DFT-PBEsol gives YRh (Pm-3m) (on the lattice of ScRh) a calculated band gap of 0.00 eV.

hybrid DFT (HSE06) predicts that IrSbTe (Pca21) has a calculated band gap of 1.07 eV.

DFT (LDA) gives Ag3TeSe3Br (R3m) a calculated band gap of 0.47 eV.

DFT (r2SCAN) predicts that Ru2PtTi (P4/mmm) has a calculated band gap of 0.00 eV.

r2SCAN+rVV10 gives Pb2SeBr2 (R-3m) a calculated band gap of 1.70 eV.

r2SCAN+rVV10 predicts that CaScCu2Pb2 (P-3m1) has a calculated band gap of 0.00 eV.

hybrid DFT (HSE06) predicts that ScYLa2O6 (P1) has a calculated band gap of 5.71 eV.

TPSSh predicts that Nb2HfO7 (Pa-3) has a calculated band gap of 4.74 eV.

BLYP gives Nb4N5 (I4/m) (+1.5% uniaxial strain along [100], other dimensions held) a calculated band gap of 0.00 eV.

evGW0@r2SCAN gives Sr4O2SBr2 (C2/m) a calculated band gap of 4.06 eV.

hybrid DFT (HSE06) gives LuY3Ag2 (P4/mmm) a calculated band gap of 0.00 eV.

hybrid DFT (HSE06) predicts that V4N3 (I4/mmm) has a calculated band gap of 0.00 eV.